Calculated properties

* (001)-oriented lanthanum orthoniobate surface [No. 88], d_slab = 14.7 Å: LDA ionization energy 7.23 eV
* (010)-oriented ordered Al0.5Ga0.5As surface [No. 8], d_slab = 11.9 Å: HSE06@PBE ionization energy 5.58 eV
* berndtite (stannic sulfide) [No. 164], 2D form, 4L: r2SCAN ionization energy 6.92 eV; vs measured: SnS2 (P-3m1): ionisation energy = 6.54 eV
* (100)-oriented bronze-phase titanium(IV) oxide surface, d_slab = 11.6 Å: vdW-DF-cx (remark: doubtful: a label or description may not fit the structure that was computed) ionization energy 5.87 eV; vs measured: TiO2 (anatase, I41/amd): ionisation energy = 7.3 eV (valence band maximum relative to vacuum)
* ordered Bi2S1.5Te1.5 [No. 12], 2D form, 2L: LDA ionization energy 5.36 eV
* ordered Sn0.5Ge0.5Se [No. 26], 2D form, 2L: LDA (remark: doubtful) ionization energy 4.89 eV
* (110)-oriented tetragonal silver gallium disulfide surface, d_slab = 4.0 Å: HSE06@PBE ionization energy 7.10 eV
* (0001)-oriented beta-trisilicon tetranitride surface [No. 176], d_slab = 7.3 Å: PBEsol ionization energy 5.82 eV
* MoSSe [P-3m1], sheet, 1 layer: PBE+D3(BJ) (remark: doubtful) ionization energy 5.24 eV
* (010)-oriented STe2Zn3 surface [No. 8], d_slab = 6.3 Å: HSE06@PBE ionization energy 5.79 eV
* (010)-oriented ordered Mg0.25Zn0.75O surface [No. 38], d_slab = 11.9 Å: PBE ionization energy 5.87 eV
* BiSbTe3 [No. 160], 2D form, 1-layer-thick film: HSE06 (remark: doubtful) ionization energy 5.44 eV
* HfPt3S3Se5, 2D form: WC (remark: doubtful) ionization energy 5.26 eV
* (110)-oriented rock salt aluminium nitride surface, d_slab = 21.5 Å: LDA ionization energy 4.78 eV; vs measured: AlN (P63mc): ionisation energy = 9.5 eV (air-exposed epitaxial film, unchanged after sputter and anneal, synchrotron ARUPS)
* (110)-oriented B1 lithium chloride surface, d_slab = 14.6 Å: PBE+D3(BJ) ionization energy 6.79 eV
* SnO, sheet: r²SCAN+rVV10 (remark: doubtful: the cells may differ in a second way, such as a distortion that only some of them made, so their differences needn't come from the stated change) ionization energy 5.67 eV
* Sr2HfZrO6 [I4/m], (100) surface, 5.7 Å film: PW91 ionization energy 4.91 eV
* (11-20)-oriented Al2InN2P surface [No. 156], d_slab = 3.5 Å: AM05 ionization energy 5.60 eV
* AgAlSSe [Cc], (010) surface, 12.5 Å film: HSE03 ionization energy 6.34 eV
* diniobium pentoxide [No. 11], 2D form, 1-layer-thick film: PBE+D3(BJ) ionization energy 9.29 eV; vs measured: Nb2O5 (phase not stated): ionisation energy = 7.79 eV
* 1T-PtSe2 [P-3m1], sheet, 1 layer: r2SCAN ionization energy 5.95 eV
* rubidium bromide, (001) slab, slab thickness of about 10 Å: PBE ionization energy 5.81 eV
* ordered WS1.5Se0.5 [No. 12], 2D form, 2L: PBE+D3(BJ) ionization energy 5.45 eV
* (001)-oriented sodalite-type magnesium monoxide surface, d_slab = 9.4 Å: PBE ionization energy 4.39 eV; vs measured: MgO (Fm-3m): ionisation energy = 6.7 eV (MIES)